Computed values

Q: What does PBEsol give for substitutional silver on the magnesium site in MgZnSiO4 (Pmc21, orthorhombic) (1 in 4)?
A: The cell spin magnetic moment is 1 μ_B and the max. atomic spin moment ms is 0.378 μ_B.

Task: estimate the r²SCAN+D3(BJ) result for Al substituting for Si in V2SiO5 (I41/amd) (1 in 4).
Answer: cell spin magnetic moment 15 μ_B and max. atomic spin moment ms 1.578 μ_B

Q: What does PBEsol give for a neutral vacancy on the cesium sublattice (8-fold site) in Cs3CdCl5 (cesium cadmium chloride) (I4/mcm, tetragonal) (36-atom cell)?
A: The cell spin magnetic moment is 1 μ_B and the max. atomic spin moment ms is 0.260 μ_B.

Task: estimate the PBEsol+SOC result for a neutral Ca-on-Co antisite in Ca2CoTeO6 (P21/c) (40-atom cell).
Answer: cell spin magnetic moment 8.987 μ_B, max. atomic spin moment ms 2.550 μ_B and maximum absolute local orbital moment 0.171 μ_B

Q: What does TM give for substitutional tantalum on the copper site in Cu2ZnSiS4 (Pmn21, orthorhombic) (12.5% Ta) (remark: doubtful: the moment doesn't fit the electron count, so bands are partly filled on this k-mesh)?
A: The cell spin magnetic moment is 1.778 μ_B and the max. atomic spin moment ms is 0.797 μ_B.

Task: estimate the PBEsol result for a neutral vacancy on the phosphorus sublattice in a sheet of CaPS3 (40-atom cell).
Answer: cell spin magnetic moment 1 μ_B and max. atomic spin moment ms 0.155 μ_B

Q: What does r2SCAN give for a neutral vacancy on the bromine sublattice (site 1 of 3) in AgPbBr3 (silver lead bromide) (Pm, monoclinic) (35-atom cell)?
A: The cell spin magnetic moment is 1 μ_B and the max. atomic spin moment ms is 0.192 μ_B.

Task: estimate the r²SCAN+rVV10 result for substitutional zinc on the molybdenum site in ε-MoO3 (25% Zn).
Answer: cell spin magnetic moment 4 μ_B and max. atomic spin moment ms 1.591 μ_B

Q: What does PBEsol give for Re substituting for V in zircon-type ScVO4 (I41/amd) (1 in 8)?
A: The cell spin magnetic moment is 1.936 μ_B.

Task: estimate the r²SCAN+rVV10 result for substitutional chlorine on the silicon site (site 1 of 2) in beta-FeSi2 (1 in 16).
Answer: cell spin magnetic moment 1 μ_B and max. atomic spin moment ms 0.685 μ_B

Q: What does r2SCAN give for substitutional lead on the vanadium site in cubic HfV2O7 (Pa-3, cubic) (1 in 8)?
A: The cell spin magnetic moment is 1 μ_B and the max. atomic spin moment ms is 0.091 μ_B.

Q: What does HSE06 give for a neutral vacancy on the thallium sublattice in LiScTl2F6 (lithium scandium thallium fluoride) (Fm-3m, cubic) (40-atom cell) (remark: doubtful)?
A: The cell spin magnetic moment is 1 μ_B.

Q: What does r²SCAN+rVV10 give for substitutional tellurium on the iodine site in SrFeO6I (P312, trigonal) (1 in 6) (remark: not the ground state)?
A: The cell spin magnetic moment is 29 μ_B and the max. atomic spin moment ms is 4.049 μ_B.

Q: What does r2SCAN give for a neutral Hg-on-Ti antisite in TiHg2Cd (P4/mmm) (32-atom cell) (remark: doubtful)?
A: The cell spin magnetic moment is 10.73 μ_B.

Task: estimate the r²SCAN+D4 result for a neutral In vacancy (site 3 of 3) in In3Ga5Sb8 (P3m1) (48-atom cell) (remark: doubtful: the moment doesn't fit the electron count, so bands are partly filled on this k-mesh).
Answer: cell spin magnetic moment 0.556 μ_B and max. atomic spin moment ms 0.124 μ_B

Q: What does r2SCAN give for a neutral Ag interstitial in AuAgF6 (P312) (24-atom cell) (remark: doubtful)?
A: The cell spin magnetic moment is 1 μ_B and the max. atomic spin moment ms is 0.223 μ_B.

Q: What does r2SCAN give for substitutional phosphorus on the germanium site in kesterite Cu2ZnGeS4 (1 in 5)?
A: The cell spin magnetic moment is 0.992 μ_B and the max. atomic spin moment ms is 0.142 μ_B.

Q: What does r²SCAN+D3(BJ) give for a neutral Ga vacancy in MgGaAlO4 (C2/m) (42-atom cell)?
A: The cell spin magnetic moment is 3 μ_B and the max. atomic spin moment ms is 0.638 μ_B.

Q: What does r²SCAN+D4 give for Bi2CN17 (P1, triclinic) (close pair)?
A: The cell spin magnetic moment is 2 μ_B and the max. atomic spin moment ms is 0.493 μ_B.

Task: estimate the r2SCAN result for N substituting for O (next to 1 Fe) in K2NaFeO3 (Cmme) (1 in 12).
Answer: cell spin magnetic moment 1 μ_B and max. atomic spin moment ms 3.662 μ_B

Task: estimate the PBEsol result for substitutional bromine on the tellurium site in Ag3TaSe2Te2 (Cmm2, orthorhombic) (1 in 8).
Answer: cell spin magnetic moment 1 μ_B and max. atomic spin moment ms 0.361 μ_B

Task: estimate the HSE06 result for substitutional yttrium on the calcium site in CaO2 (calcium oxide) (C2/c, monoclinic) (12.5% Y).
Answer: cell spin magnetic moment 1 μ_B and max. atomic spin moment ms 0.225 μ_B

Task: estimate the vdW-DF-cx result for substitutional gallium on the nickel site in Mg4NiO5 (magnesium nickel oxide) (C2/m, monoclinic) (1 in 5).
Answer: cell spin magnetic moment 7 μ_B and max. atomic spin moment ms 1.425 μ_B

Q: What does BLYP give for substitutional iridium on the ruthenium site in Ba2LaRuO6 (barium lanthanum ruthenium oxide) (P-1, triclinic) (1 in 4) (remark: not the ground state; doubtful: the moment doesn't fit the electron count, so bands are partly filled on this k-mesh)?
A: The cell spin magnetic moment is 6.831 μ_B and the max. atomic spin moment ms is 1.843 μ_B.